{"compound": "AlClO", "space_group": "Pca21, orthorhombic", "method": "r²SCAN+D4", "net magnetic moment [μB/atom]": 0.00}
{"compound": "AgO2", "space_group": "Pnnm", "method": "DFT (r2SCAN)", "net magnetic moment [μB/atom]": 0.00}